Calculated properties

Y2RuGe [Amm2] by r²SCAN → reflectance (λ = 450 nm) 52 %, reflectance (λ = 550 nm) 55 %, reflectance (λ = 633 nm) 60 %, reflectance (λ = 650 nm) 60 %
Sc3Mg4Al [Immm] by r²SCAN → reflectance (λ = 450 nm) 59 %, reflectance (λ = 550 nm) 67 %, reflectance (λ = 633 nm) 68 %, reflectance (λ = 650 nm) 68 %
CaLa4Al5 [P4/mmm] by r²SCAN → reflectance (λ = 450 nm) 67 %, reflectance (λ = 550 nm) 60 %, reflectance (λ = 633 nm) 60 %, reflectance (λ = 650 nm) 60 %
La3Pd2Cu9 [Immm] by r²SCAN → reflectance (λ = 450 nm) 49 %, reflectance (λ = 550 nm) 51 %, reflectance (λ = 633 nm) 55 %, reflectance (λ = 650 nm) 56 %
BaSrRh2N2 [P-4m2] by r²SCAN → reflectance (λ = 450 nm) 45 %, reflectance (λ = 550 nm) 33 %, reflectance (λ = 633 nm) 47 %, reflectance (λ = 650 nm) 49 %
ThAu2Ge2 [I4/mmm] by r²SCAN → reflectance (λ = 450 nm) 56 %, reflectance (λ = 550 nm) 57 %, reflectance (λ = 633 nm) 56 %, reflectance (λ = 650 nm) 56 %
NiAuGe2 [P-3m1] by r²SCAN → reflectance (λ = 450 nm) 51 %, reflectance (λ = 550 nm) 62 %, reflectance (λ = 633 nm) 64 %, reflectance (λ = 650 nm) 65 %
YIrAl4 [Pmma] by r²SCAN → reflectance (λ = 450 nm) 55 %, reflectance (λ = 550 nm) 60 %, reflectance (λ = 633 nm) 60 %, reflectance (λ = 650 nm) 60 %